Calculated properties

Si9 Y4 [P1, No. 1]
functional: r2SCAN+rVV10
bulk modulus B_0: 85 GPa

FeNi7N [Pmma]
functional: r2SCAN meta-GGA
bulk modulus B_0: 204 GPa